Simulation summary

H-passivated Si(001)-(2×1) with nonrebonded SB step edges, reaction SiCl4(g) + H* → SiCl3* + HCl(g) (exchange with a surface group; the two bonds swap partners) at a surface Si atom at a step's edge, 4.73 nm² cell by rev-vdW-DF2//r2SCAN+rVV10 (remark: not checked against measurements) -> adsorption energy before reaction, E(adsorbed) − E(separated) -0.32 eV, overall reaction energy, from separated reactants to separated products 0.77 eV, reaction energy ΔE, separated reactants → adsorbed products (before desorption) 0.58 eV, E_des (product) 0.19 eV
α-cristobalite SiO2(101) with 4.9 single silanols per nm², reaction Hf-O-H* + SiH3(NiPr2) → Hf-O-SiH3* + HNiPr2 (next cycle's ligand exchange; following O-H* + HfCl4 → O-HfCl3* + HCl and then O-HfCl3* + H2O → O-HfCl2(OH)* + HCl and then O-HfCl2(OH)* + H2O → O-HfCl(OH)2* + HCl and then O-HfCl(OH)2* + H2O → O-Hf(OH)3* + HCl; the grafted Hf is bonded to one O and one OH of the surface), 1.63 nm² cell by rev-vdW-DF2//r2SCAN+rVV10 (remark: not checked against measurements) -> adsorption energy before reaction, E(adsorbed) − E(separated) -0.77 eV, overall reaction energy, from separated reactants to separated products -0.70 eV, reaction energy from separated reactants to separated products, best site found -0.80 eV, reaction energy ΔE, separated reactants → adsorbed products (before desorption) -1.39 eV, E_des (product) 0.69 eV
(2×1) phase of H-covered Si(001), reaction AsH3(g) + H* → AsH2* + H2(g) (exchange with a surface group; the two bonds swap partners) at a surface Ge atom next to Si, 2.36 nm² cell by ωB97M-V//r2SCAN+rVV10 (remark: not checked against measurements) -> adsorption energy before reaction, E(adsorbed) − E(separated) -0.24 eV, overall reaction energy, from separated reactants to separated products -0.44 eV, reaction energy ΔE, separated reactants → adsorbed products (before desorption) -0.49 eV, E_des (product) 0.04 eV